First-principles data

Compound & Space group & Case & Theory & Remark & Result \\
\hline
α-cristobalite SiO$_2$(101) surface with 4.9 single silanol groups per nm² & - & N atom (in C16H42N4Zr; bonded to H, 2 C and Zr; donating an H bond to O) of reacted Zr(NEt2)4 (turned into C16H42N4Zr (with H2 from the slab, on O)), coverage 0.61 per nm² & HSE06 ΔSCF on r²SCAN+rVV10 geometries & not checked against measurements; other products may be lower & core-level N 1s binding-energy shift (relative to N bonded to 2 C and Zr in gaseous Zr(NEt2)4) 2.59 eV \\
clean m-HfO$_2$($\bar{1}$11) & - & N atom (in C2H6N; bonded to 2 C, and to Hf of the surface) of reacted SiMe2(NMe2)2 (split into C4H12NSi (on Hf and O) and C2H6N (on Hf)), coverage 0.76 per nm² & r²SCAN ΔSCF on r²SCAN+rVV10 geometries & not checked against measurements; other products may be lower & change in N 1s binding energy from that of N bonded to one Si and 2 C in bis(dimethylamino)dimethylsilane vapour -1.27 eV; initial-state contribution to the N 1s core-level shift relative to N bonded to 2 C and Si in gas-phase SiMe2(NMe2)2 0.39 eV; final-state contribution to the N 1s binding-energy shift relative to N bonded to 2 C and Si in gas-phase SiMe2(NMe2)2 -1.66 eV \\
Si2N2O & Cmc21 & vacancy of O, charge 0, atom: N with 3 Si at 1.73 to 1.76 Å, 2.5 Å from the defect & r²SCAN ΔSCF & such values missed their lab check & ΔBE(N 1s) vs. defect-free bulk -0.05 eV; initial-state term of ΔE$_B$(N 1s) (defective minus perfect crystal) 0.17 eV; final-state relaxation contribution to the N 1s BE shift from the perfect-lattice value -0.22 eV \\
beta-Si$_3$N$_4$ & - & Si vacancy, charge -2, on the N site with 3 Si at 1.73 Å, atom: N with 1 N at 1.52 Å and 2 Si at 1.72 to 1.77 Å, part of the defect & r²SCAN ΔSCF & such values missed their lab check & N 1s core-level binding energy shift relative to the average over N sites in the perfect crystal 0.16 eV; N 1s BE shift due to initial-state effects, relative to the pristine bulk value averaged over N sites 0.25 eV; core-hole screening component of the N 1s XPS chemical shift with respect to the mean over nitrogen sites in the defect-free crystal -0.09 eV \\
($\bar{1}$11)-oriented monoclinic ZrO$_2$ after surface hydroxylation (4.5 × 10¹⁴ OH/cm² in bridging sites) & - & N atom (bonded to 2 C and Si, and to Zr of the surface) of intact adsorbed SiMe3(NMe2), coverage 0.75 per nm² & PBEsol ΔSCF on r²SCAN+rVV10 geometries & not checked against measurements; a bond of the surface opens & XPS chemical shift of N 1s with respect to N bonded to 2 C and one Si in gaseous (dimethylamino)trimethylsilane -0.22 eV \\
clean Ru(0001) & - & N atom (in C6H18N3Si; bonded to 2 C and Si) of reacted SiH(NMe2)3 (split into C6H18N3Si (on Ru) and H (on Ru)), coverage 0.99 per nm² & PBEsol ΔSCF on r²SCAN+rVV10 geometries & not checked against measurements; other products may be lower; the hole is probably overscreened in this small cell & N 1s core-electron binding energy shift (ΔCEBE) from N attached to 2 C and one Si in gaseous (Me2N)3SiH, with the substrate's pre-adsorption work function φ added -0.21 eV \\
wurtzite GaN & P63mc & As on N's site, charge 0, atom: N with 4 Ga at 1.96 Å, 5.2 Å from the defect & HSE06 ΔSCF on r²SCAN geometries & such values missed their lab check & ΔBE(N 1s) vs. defect-free bulk 0.03 eV \\
C & Fd-3m & interstitial N, charge +1, atom: N with 3 C at 1.26 to 1.40 Å, part of the defect & r²SCAN ΔSCF & such values missed their lab check; less sure, as charge may have moved towards the hole & N 1s XPS chemical shift vs. N on the C site (q = +1) -3.44 eV; final-state screening term in ΔE$_B$(N 1s) relative to N_C(q = +1) 0.80 eV \\